DFT results

crystal & symmetry & case & method & remark & result & observed \\
\hline
Pd2Si2Y & I4/mmm & - & r2SCAN & - & shear modulus of elasticity 59.5 GPa; Young's modulus (Y) 157 GPa & - \\
CrF6LiMn & P42nm & - & r2SCAN & - & ρ 3.70 g/cm³; E_compound − E_competing phases 8 meV/atom; E_coh 4.58 eV per atom & CrF6LiMn (trigonal, P321): density 3.698 g/cm³ (X-ray density) \\
Y2W2O7 & Fd-3m & - & a learned potential, on a structure that the potential relaxed and DFT didn't & - & volume after relaxation with a machine-learning interatomic potential instead of DFT 12.19 Å³ per atom; MLIP formation energy (MLIP-relaxed structure, no DFT relaxation) -2.837 eV per atom; MLIP energy above competing phases (MLIP-relaxed structure, no DFT relaxation) 188 meV/atom & - \\
Fe2GeLaP & I4mm & - & r2SCAN & - & net spin moment 0.00 μ_B/atom & - \\
BeIn2S4 & Pc & no spin & r2SCAN & - & ρ 3.87 g/cm³; E_coh 3.78 eV per atom & - \\
NTeU & P4/nmm & - & r2SCAN & the magnetic order is undecided & max. atomic moment 1.13 μB; magnetisation μ0M 0.18 T; modulus of the electron spin polarization P(EF) 98 %; energy advantage of parallel spin alignment over the best alternative arrangement 3 meV per magnetic atom & - \\
Mg2PoTe & I-42d & - & an optimally tuned hybrid with spin-orbit coupling & - & computed E_gap 2.76 eV & - \\
CuK2Se4Ta & Fddd & - & r²SCANh & - & computed direct gap Eg^dir 2.63 eV; ρ 4.48 g/cm³ & - \\
fcc Ni & - & - & phonons alone in PBEsol, with the spins held in order, at 300 K & - & phonon contribution to the electrical resistivity at 300 K 1.68 μΩ-cm; electron MFP for e-ph scattering ℓe-ph(300 K) 70.6 nm & resistivity 6.9 μΩ cm (fcc, 293 K) \\
AsTiV & I4/mmm & temperature: 300 & PET-MAD, anharmonic (SCPH), on a structure that the potential relaxed and DFT didn't & - & minimum static SCPH frequency in the supercell at 300 K with a machine-learning interatomic potential 21 1/cm; SCPH static frequency of the lowest cell-doubling phonon at 300 K with an MLIP 25 1/cm; lattice anharmonicity σ from SCPH calculations at 300 K with a machine-learned force field 0.36; SCPH phonon free energy at 300 K using a machine learning interatomic potential -1.3 meV/atom & - \\
N2ScTa & P63/mmc & - & r2SCAN & - & ρ 9.83 g/cm³; E_coh 7.26 eV per atom; DOS at the Fermi level 0.01 per eV per atom & - \\
Co3Mn5Sb4 & R3m & - & r2SCAN & - & formation energy from the elements -0.16 eV per atom & - \\
PbPdTm & P-62m & - & PBE & 4f levels left out & computed E_gap 0.00 eV & - \\
K2FeGeTe4 & I-42m & - & r2SCAN & - & computed E_gap 0.30 eV & - \\
B6F5Li6Ti2 & R-3m & - & PBE & - & net spin moment 0.00 μ_B/atom & - \\
Br6NbTe2 & P-1 & - & r²SCAN+rVV10 & - & formation energy from the elements -0.72 eV per atom & - \\
chalcopyrite-type AgFeS2 & - & - & PBE & - & net spin moment 0.00 μ_B/atom & - \\
CdI2-type FeI2 & - & - & r²SCAN+rVV10 & - & net spin moment 0.00 μ_B/atom & - \\
Ba2YInTe5 & Cmc21 & - & r²SCAN+rVV10 & - & formation energy from the elements -1.57 eV per atom & - \\
InU2Se6 & Immm & - & r2SCAN & the magnetic order is undecided & max. atomic moment 2.02 μB; magnetisation μ0M 0.00 T; modulus of the electron spin polarization P(EF) 0.0 %; energy advantage of parallel spin alignment over the best alternative arrangement -1 meV per magnetic atom & - \\
PbIF & P4/nmm & - & r²SCAN+rVV10 & - & ρ 7.43 g/cm³; E_compound − E_competing phases -18 meV/atom; E_coh 3.50 eV per atom & - \\
Fe2Mo3N6 & P-31m & double counting: fixed, kelvin: 600 & PBEsol+DMFT at 600 K with a fixed double counting, paramagnetic & - & computed paramagnetic-phase band gap from dynamical mean-field theory 0.0 eV; maximum persistent local magnetic moment along one axis in the paramagnetic state (DMFT) 3.2 μB; maximum instantaneous local moment along a single axis (DMFT) 3.35 μB & - \\
Al6Ba2Se11 & P1 & - & HSEsol & - & computed E_gap 3.11 eV & - \\
rock-salt MnN & Fm-3m & - & r²SCAN+rVV10 & - & max. atomic moment 3.28 μB; magnetisation μ0M 0.00 T; modulus of the electron spin polarization P(EF) 0.0 %; energy advantage of parallel spin alignment over the best alternative arrangement -122.4 meV per magnetic atom & MnN (θ, tetragonally distorted rocksalt, I4/mmm): ordered moment 3.3 μB (for Mn, 298 K, neutron powder diffraction) \\